BaCaSn2O6 (Fm-3m) by rigid-ion Morse (force field) (remark: doubtful: the cell and its end members may not have kept one structure) -> ΔE_mix vs. Pm3̄m BaSnO₃ and Pm3̄m CaSnO₃ 10.93 meV atom⁻¹